According to r²SCAN, PdCu14Ge (No. 38) has an average Bader volume per Pd atom of 15.2 Å3, an average Bader volume per Cu atom of 11.5 Å3 and an average Bader volume per Ge atom of 13.9 Å3. At the r²SCAN level, Na5CuF8 (No. 65) shows an average Bader volume per Na atom of 8.2 Å3, an average Bader volume per Cu atom of 7.0 Å3 and an average Bader volume per F atom of 16.7 Å3.